Simulation summary

niobium tungsten rhenium sulfide (NbWReS6) (No. 8) by rev-vdW-DF2 -> theoretical smallest direct gap 0.990 eV
(111)-oriented vacancy-ordered double perovskite rubidium hexachlorotellurate surface, t_film = 6.1 Å by r2SCAN meta-GGA -> theoretical smallest direct gap 3.240 eV